DFT results

Crystal; Space group; Case; Functional; net atomic charge of As from Bader analysis, defect charge state +1 [e]; net atomic charge of As from Bader analysis, defect charge state 0 [e]; net atomic charge of As from Bader analysis, defect charge state -1 [e]
ordered Mg0.25Zn0.75Se; P-43m, no. 215; As_i defect, an ordered alloy; DFT-r2SCAN; 0.04; -0.32; -0.68